Calculations on Zn incorporated on the Si sublattice (site 2 of 2) in TiRu5Si4 (P4/mmm) (1 out of 16) with PET-MAD-S 1.6 (machine-learned potential) yield a substitution energy of 0.45 eV.

Calculations on Zn substituting for Ga in Ca2Mg3Ga (R-3m) (1 in 4) with HSE06 yield a substitution energy of 0.33 eV.

With r²SCAN, we obtain for Al incorporated on the Pt sublattice in HfPtSi (Pnma) (1 out of 8) a substitution energy of 2.07 eV.

Calculations on F incorporated on the N sublattice (4-fold site) in SrHf2N3 (C2/m) (1 out of 15) with r²SCAN (remark: doubtful) yield a substitution energy of -0.47 eV.

Calculations on Sb incorporated on the Nb sublattice (site 2 of 3) in Nb3WSeTe7 (Cm) (1 out of 9) with r²SCAN+rVV10 (remark: doubtful: it includes the strain energy of another functional's geometry) yield a substitution energy of 3.19 eV.

With PET-OMat-S+D3(BJ) (machine-learned potential), we obtain for Na incorporated on the Cd sublattice in chalcopyrite CdSnP2 (1 out of 10) a substitution energy of 0.49 eV.

With PBEsol, we obtain for In incorporated on the Cd sublattice (site 3 of 4) in MgCd4Zn3S8 (Pm) (1 out of 8) a substitution energy of 0.95 eV.

Calculations on Zn substituting for W in WAl5 (P6322) (1 in 8) with rev-vdW-DF2 (remark: doubtful: it includes the strain energy of another functional's geometry) yield a substitution energy of 1.99 eV.

Calculations on Al incorporated on the Ti sublattice in TiSnS2Se2 (P-3m1) (1 out of 4) with rVV10 yield a substitution energy of 1.58 eV.

With OFR2, we obtain for Ir substituting for Ru in Na4RuH6 (R-3c) (1 in 4) (remark: doubtful: it includes the strain energy of another functional's geometry) a substitution energy of 0.15 eV.

Calculations on C incorporated on the N sublattice (next to 4 Hf, 1 Nb and 1 W) in HfNb2WN2 (P4mm) (1 out of 8) with SG4 (remark: doubtful: it includes the strain energy of another functional's geometry) yield a substitution energy of 1.57 eV.

With HSE06, we obtain for Ag incorporated on the Na sublattice in NaH3PNO3 (P6_3) (1 out of 6) (remark: doubtful: the cell isn't fully relaxed) a substitution energy of 3.37 eV.

With GAM, we obtain for Hg substituting for Al in GaAlSb2 (I-42d) (1 in 10) (remark: doubtful: it includes the strain energy of another functional's geometry) a substitution energy of 0.25 eV.

With MACE-MPA-0 (machine-learned potential), we obtain for Zr incorporated on the Ti sublattice in HfTiInN (P-3m1) (1 out of 8) a substitution energy of 0.14 eV.

With AM05, we obtain for Cr incorporated on the Pd sublattice in CsCl-type PdIn (1 out of 16) (remark: doubtful: it includes the strain energy of another functional's geometry) a substitution energy of 2.21 eV.

Calculations on Sb incorporated on the Te sublattice (site 3 of 3) in Ag2AlTe3 (Cc) (1 out of 18) with PET-MAD-S 1.6 (machine-learned potential) (remark: doubtful: the cells may differ in a second way, such as a distortion that only some of them made, so their differences needn't come from the stated change) yield a substitution energy of 1.16 eV.

With r²SCAN, we obtain for Ge incorporated on the Al sublattice in LaGaAl (P6_3/mmc) (1 out of 8) a substitution energy of -0.67 eV.

With HSE06, we obtain for Ta substituting for Nb (site 2 of 2) in Ti2Si3Nb2C7 (Cm) (1 in 6) (remark: doubtful: it includes the strain energy of another functional's geometry) a substitution energy of -0.19 eV.

With r²SCAN, we obtain for Zr substituting for Hf in VHf2TaC4 (R-3m) (1 in 8) a substitution energy of 0.17 eV.

Calculations on Mg substituting for In in CsCl-type RhIn (Pm-3m) (1 in 16) with PBEsol yield a substitution energy of -0.71 eV.

Calculations on S incorporated on the I sublattice in CsMgI3 (P6_3/mmc) (1 out of 18) with PET-OMat-S (machine-learned potential) yield a substitution energy of 1.60 eV.

Calculations on In incorporated on the Sn sublattice in Ca2SnO4 (Imma) (1 out of 4) with PBEsol yield a substitution energy of 2.48 eV.

With LDA, we obtain for Bi incorporated on the Te sublattice (next to 1 Ti and 2 Zr) in ordered Zr0.5Ti0.5Te2 (P2/m) (1 out of 16) a substitution energy of 1.31 eV.

Calculations on Gd incorporated on the Ag sublattice in chalcopyrite AgInTe2 (1 out of 8) with PBEsol (remark: doubtful) yield a substitution energy of -0.89 eV.

With r²SCAN+rVV10, we obtain for Lu incorporated on the Sc sublattice in ScInTe3 (Cc) (1 out of 6) a substitution energy of -0.24 eV.

With HSE06, we obtain for Pb incorporated on the In sublattice (site 1 of 3) in In5GaSb6 (Pmm2) (1 out of 20) (remark: doubtful: it includes the strain energy of another functional's geometry) a substitution energy of 1.15 eV.

With LDA, we obtain for N substituting for Te in V2Te (P4/nmm) (1 in 8) (remark: doubtful: it includes the strain energy of another functional's geometry) a substitution energy of -2.12 eV.

Calculations on Mn incorporated on the Mg sublattice in CaMg2Y3 (P4/mmm) (1 out of 8) with SevenNet-l3i5 (machine-learned potential) yield a substitution energy of 0.73 eV.

With SevenNet-0 (machine-learned potential), we obtain for Cr substituting for Cu in MnCo2CuN (P2/m) (1 in 6) a substitution energy of -0.12 eV.

Calculations on W substituting for Ti in ZrTiPd2Cu2Al2 (P-4m2) (1 in 4) with SOGGA (remark: doubtful: it includes the strain energy of another functional's geometry) yield a substitution energy of 2.18 eV.

Calculations on Sb incorporated on the S sublattice (site 3 of 3) in wurtz-stannite Cu2HgSiS4 (1 out of 16) with HSE06 yield a substitution energy of 2.21 eV.

Calculations on Pd incorporated on the Ag sublattice (next to 8 Ag and 4 Ga) in Ag6GaSn (P4/mmm) (1 out of 24) with MACE-MPA-0 (machine-learned potential) yield a substitution energy of -0.64 eV.